DFT results

When a cadmium substitutional on aluminum (Cd_Al) in monoclinic Ga₃AlSb₄ (Pm) (sublattice concentration 1/4) is calculated with GGA-PBEsol, the computed energy of the lowest unoccupied state relative to the highest occupied state is 0.000 eV.